Calculated properties

According to r2SCANh, Ga₇Cu₈YO₁₆ (C2/m) (no spin) has a formation energy from the elements of -1.64 eV atom⁻¹. At the DFT (r2SCAN) level, TaCu₃Te₂S₂ (Cmm2) shows a formation energy from the elements of -0.52 eV atom⁻¹. According to rev-vdW-DF2, 1T-TiTe2 (P-3m1) has a formation energy from the elements of -0.71 eV atom⁻¹. In the lab, it shows a formation enthalpy of -50.9 kcal/mol, or -0.736 eV/atom. At the r2SCAN+rVV10 level, Mn₅Sr₅O₁₃ (P4/m) shows a formation energy from the elements of -2.70 eV atom⁻¹. According to r2SCAN+rVV10, W₂Sr₃N₆ (I4/mmm) has a formation energy from the elements of -1.12 eV atom⁻¹. According to r2SCAN+U, Fe-langasite NbFe₃Ba₃Si₂O₁₄ has a formation energy from the elements of -2.79 eV atom⁻¹. At the r2SCAN+rVV10 level, CrBa₁₅P₄₈ (P1) shows a formation energy from the elements of -0.77 eV atom⁻¹. At the DFT (r2SCAN) level, Sn₅SrBa₄O₁₅ (P4/mmm) shows a formation energy from the elements of -2.46 eV atom⁻¹. According to DFT (r2SCAN), Cu₃Ba₂ (Cmcm) has a formation energy from the elements of 0.01 eV atom⁻¹. According to DFT (r2SCAN), IrPtCa₂O₆ (C2/m) has a formation energy from the elements of -1.86 eV atom⁻¹. According to DFT (r2SCAN), Al₂BeSiN₄ (Pc) has a formation energy from the elements of -1.50 eV atom⁻¹. According to hybrid DFT (HSE06), VMg₅O₆ (C2/m) has a formation energy from the elements of -2.74 eV atom⁻¹. According to r2SCAN+rVV10, PdInSb (F-43m) has a formation energy from the elements of -0.40 eV atom⁻¹. At the DFT (r2SCAN) level, Sc₄N (C2/c) shows a formation energy from the elements of -0.78 eV atom⁻¹. According to r2SCAN+rVV10, GaInAsP (R3m) has a formation energy from the elements of -0.34 eV atom⁻¹. At the DFT (r2SCAN) level, TaNb2W8 (C2/m) shows a formation energy from the elements of -0.06 eV atom⁻¹. According to r2SCAN+rVV10, Bi₃CuTi₅ (P6₃/mcm) has a formation energy from the elements of -0.25 eV atom⁻¹. According to hybrid DFT (HSE06), tetragonal BeSO₄ has a formation energy from the elements of -1.92 eV atom⁻¹. In experiments on it, the formation enthalpy is -1200.8 kJ/mol (tetragonal, 298 K). At the DFT (r2SCAN) level, In₂La₅ (Ibam) shows a formation energy from the elements of -0.40 eV atom⁻¹. According to r2SCAN+rVV10, Bi₄Sb₂S₉ (P2₁/m) has a formation energy from the elements of -0.40 eV atom⁻¹. At the r2SCANh level, OsTi₇Zn₈N₁₆ (P1) shows a formation energy from the elements of -0.88 eV atom⁻¹. According to r2SCAN+rVV10, WZr₃N₆ (Cmc2₁) has a formation energy from the elements of -1.48 eV atom⁻¹. According to DFT (r2SCAN), Si₃B (I-42d) (no spin) has a formation energy from the elements of 0.20 eV atom⁻¹. According to DFT (r2SCAN), Zn₃TeS₂ (Cc) has a formation energy from the elements of -0.81 eV atom⁻¹.